Computed values

crystal	space group	case	method	remark	result
Mn₃Sb	-	(111)-oriented slab, thickness of about 9 Å, with substitution of the outermost Mn by Fe	DFT-LDA	-	net magnetic moment μ 1.5 Bohr magnetons per atom
Ca₆ZnAl(100) surface	No. 139	13.2 Å slab	GGA-PBEsol	-	surface energy 0.6 J/m2
Ba₄Ta₂O₉	No. 176	strontium replacing tantalum (SrTa), on 1 of 4 sublattice sites	HSE06 hybrid DFT	doubtful	theoretical largest gap near E_F 1.646 eV
Sc2TiZnN	P4/mmm	neutral N vacancy, 30-atom cell	HSE06 hybrid DFT	-	density of states within about 0.4 eV of the Fermi energy 0.428 states/eV per atom